{"formula": "hydroxylated monoclinic HfO2(-111), with 2.3 terminal OH and 2.3 bridging OH per nm²", "case": "reaction C4H9S* + H* → BuSH at a full inhibitor layer of butanethiol (bound by BuSH + OH* → C4H9S* + H2O; 3.8 per nm²), 1.31 nm² cell", "xc": "transition-state theory on ωB97M-V//r2SCAN+rVV10", "remark": "r2SCAN+rVV10 missed its lab check on layers' densities and losses; the saddle may be that of another motion", "Arrhenius activation energy in the forward direction at 250 °C [eV]": 0.87, "log10 of the first-order rate constant of the forward reaction in s⁻¹ at 250 °C": 4.8, "decadic logarithm of the reverse reaction rate constant, k in s⁻¹, at 250 °C": 10.5}